Calculated properties

Within PET-MAD-S 1.6 (machine-learned potential), Sr2AgO2Cl [R-3m, No. 166] is found to have a compression modulus of 55 GPa.